DFT results

With PBEsol ΔSCF on r2SCAN+rVV10 geometries, we obtain for a surface O atom (bonded to 2 Al, and to W of the adsorbate; accepting an H bond from O; level with the adsorbate-free surface's top heavy atom) beside the adsorbed product of the step O-WCl4* + H2O → O-WCl3(OH)* + HCl (earlier: WCl5 binds at O-H and loses Cl as HCl) on hydroxyl-covered (0001) face of alpha-Al<sub>2</sub>O<sub>3</sub> bearing 15.3 bridged OH groups per square nanometre (coverage = 0.73/nm2) (remark: its lab check passed, but had no case like this; the product may have lower forms) an O 1s core ionization energy (relative to the vacuum level of the surface with no adsorbate, calibrated using one experimental peak) of 534.63 eV and an oxygen 1s core-electron binding energy shift (ΔCEBE) from the same level in the substrate of 0.29 eV.